DFT results

Compound; Symmetry; Case; Method; Remark; Energy of formation [eV/atom]
KBaTi2O6; P4/mmm; -; DFT-LDA; -; -3.1
Zr3HfO8; P-4m2; -; PW91; doubtful: it includes the strain energy of another functional's geometry; -3.6
W3MoO12; P4mm; -; GGA-PBEsol; -; -2.2
Co2RuPtSi8; Pmm2; -; GGA-PBEsol; doubtful: it includes the strain energy of another functional's geometry; -0.5
Bi3FeO6; P31c; -; PBE+U; -; -1.5
NaMgBi; P4/nmm; -; r2SCAN meta-GGA; -; -0.5
SnTa2S4Se2; -; sheet; GGA-PBE; doubtful: it includes the strain energy of another functional's geometry; -0.7
Ru2Ge3; I4/mmm; -; GGA-PBE; -; 0.0
TiGeO4; Pnc2; -; GGA-PBEsol; -; -2.4
KLaBiTaO6; P4mm; -; GGA-PBE; -; -2.5
MgZnO2; P3m1; -; GGA-PBEsol; -; -2.1
NbSi5C6; P3m1; -; GGA-PBEsol; -; -0.1
Ag2Nb4O11; C2/m; -; GGA-PBEsol; -; -2.2
Au2BiGaO4; P-3m1; -; vdW-DF-cx; doubtful: it includes the strain energy of another functional's geometry; -0.9
TiSi3O8; P3; -; revPBE; doubtful: it includes the strain energy of another functional's geometry; -2.7
Ta2Se; P4/nmm; -; PBE+D3(BJ); -; -0.5
SnSiO3; Cm; -; GGA-PBEsol; -; -2.0
AgTaO3; Cmcm; -; r²SCAN+rVV10; -; -2.1
Ni2AuSn; F-43m; -; GGA-PBE; -; 0.0
NiZnSSe; Cm; -; DFT-LDA; doubtful: it includes the strain energy of another functional's geometry; -0.4
CuSn5O6; P4mm; -; vdW-DF-C09; -; -1.4
IrPtSi2; Pmn21; -; GGA-PBEsol; doubtful: it includes the strain energy of another functional's geometry; -0.8
SrHfSi3O9; P-6c2; -; BLYP; -; -3.1
ScGaO3; P63/mmc; -; rSCAN; doubtful: it includes the strain energy of another functional's geometry; -3.0